| compound | case | theory | remark | shortest bond length Cl-Ru (to the surface) [Å] | longest bond length Cl-Ru (to the surface) [Å] | height above the adsorbate-free surface's top heavy atom [Å] |
|---|---|---|---|---|---|---|
| Ru(0001) (clean surface) | Cl atom (bonded to 3 Ru of the surface; one of 3 alike) of reacted MoOCl4 (split into ClMoO (on Ru) and 3 × Cl (on Ru)), adsorbate coverage of 0.99 per nm² | r2SCAN+rVV10 | other products may be lower | 2.47 | 2.48 | 1.9 |